First-principles data

a V_O–H complex near the Si(001)/Si4O5N2 interface (distance from interface 1 into the amorphous Si4O5N2: 0.3 Å) was studied in DFT-r2SCAN (remark: one site in one model; its depth differs with its charge; not checked against measurements), where its binding energy (positive if bound) relative to interstitial H 4.3 Å into the amorphous Si4O5N2 (Fermi level at the CBM of Si) equals 0.52 eV.